DFT results

Q: What does r²SCAN give for an In atom (bonded to 5 O; 3.85 Å from the defect) at an O vacancy holding one H (charge +1; as H on metal; the missing O was bonded to 1 Ga and 2 Zn; nearest metals Ga at 1.6 Å, Zn at 2.0 Å, Zn at 2.1 Å, Zn at 3.4 Å and Ga at 3.6 Å) in reduced-density amorphous InGaZnO₄ (ρ = 5.24 g cm⁻³) (remark: such values missed their lab check, which had only other elements; a learned potential made the glass)?
A: The ¹¹⁵In nuclear quadrupole coupling constant (C_Q) is 202 MHz and the quadrupolar asymmetry parameter ηQ is 0.21.